ZnHgSSe (P3m1), -4.5% biaxial strain in the (10-10) plane, other dimensions held
functional: TASK
directional harmonic mean hole mass ⟨1/m_h*⟩⁻¹: 0.381 m_e

InAsS3Se (P1), using the InPS3Se cell parameters
functional: rSCAN
directional harmonic mean hole mass ⟨1/m_h*⟩⁻¹: 0.849 m_e

SnO (Pca2_1), -1.5% [100] uniaxial strain
functional: r2SCAN+rVV10
directional harmonic mean hole mass ⟨1/m_h*⟩⁻¹: 0.847 m_e
median optical transition energy: 4.504 eV
strain energy E_s: 0.998 meV atom⁻¹
uniaxial stress σ (positive in tension): -0.858 GPa

ordered Sr2AsCl0.5Br0.5 (P1)
functional: r2SCAN meta-GGA
directional harmonic mean hole mass ⟨1/m_h*⟩⁻¹: 0.709 m_e
total energy with respect to the P2/m-ordered phase: -0.498 meV atom⁻¹

monoclinic HfO2 (P2_1/c), -0.75% biaxial strain parallel to (001)
functional: DFT-LDA
remark: doubtful
directional harmonic mean hole mass ⟨1/m_h*⟩⁻¹: 2.540 m_e

ordered Ga0.875Al0.125Te0.125Se0.875 (P3m1)
functional: r2SCAN+D3(BJ)
directional harmonic mean hole mass ⟨1/m_h*⟩⁻¹: 0.286 m_e

Ca2LaTaO6 (R-3)
functional: r2SCAN meta-GGA
directional harmonic mean hole mass ⟨1/m_h*⟩⁻¹: 2.971 m_e
Hill-averaged shear modulus G_H: 64.19 GPa
modulus of elasticity (Hill average): 166.2 GPa
second-order elastic constant C11: 251.5 GPa
second-order elastic constant C12: 115.7 GPa

87R-SiC (R3m), +2.4% biaxial strain in the (0001) plane
functional: r2SCAN meta-GGA
remark: doubtful: the result may have an error that comes from the set-up or the analysis
directional harmonic mean hole mass ⟨1/m_h*⟩⁻¹: 0.575 m_e
lab value: unstrained SiC (phase not stated): hole mass 1 m_e (mean value)

α-SnSe, [100], [010] shear strain component = +2.4%
functional: DFT-LDA
directional harmonic mean hole mass ⟨1/m_h*⟩⁻¹: 0.213 m_e
strain energy E_s: 0.625 meV atom⁻¹
shear stress component: 0.321 GPa
lab value: unstrained SnSe (orthorhombic, Pnma): hole mass 0.15 m_e (density-of-states)

ordered Ga0.6Al0.4P0.8Sb0.2 (Imm2), +3% biaxial strain parallel to (001)
functional: DFT (PBEsol)
directional harmonic mean hole mass ⟨1/m_h*⟩⁻¹: 0.235 m_e
strain energy E_s: 13.60 meV atom⁻¹
half-trace of the in-plane stress tensor (compression negative): 3.282 GPa

SnPtS4 (Pma2)
functional: MVS
directional harmonic mean hole mass ⟨1/m_h*⟩⁻¹: 0.995 m_e

SiP2O7 (P63/m), -1% biaxial strain in the (0001) plane
functional: revTPSS
directional harmonic mean hole mass ⟨1/m_h*⟩⁻¹: 1.879 m_e
strain energy E_s: 1.525 meV atom⁻¹
half-trace of the in-plane stress tensor (compression negative): -1.474 GPa

Ca2TeF2 (P-3m1), -0.5% biaxial strain parallel to (11-20)
functional: HSE06 hybrid DFT
remark: doubtful
directional harmonic mean hole mass ⟨1/m_h*⟩⁻¹: 0.597 m_e

Na2ZnSnTe4 (I-4)
functional: DFT (PBEsol)
remark: doubtful: it relaxed to a cell whose proportions differ from the given one's by over 8%
directional harmonic mean hole mass ⟨1/m_h*⟩⁻¹: 0.383 m_e

β-KrF2, under 4 GPa
functional: rVV10
directional harmonic mean hole mass ⟨1/m_h*⟩⁻¹: 1.637 m_e

HgSe (P3_221), +1.6% [1-100] uniaxial strain
functional: r2SCAN meta-GGA
remark: doubtful: two programs disagree under PBEsol
directional harmonic mean hole mass ⟨1/m_h*⟩⁻¹: 1.033 m_e
lab value: unstrained HgSe (zinc blende, F-43m): hole mass 0.78 m_e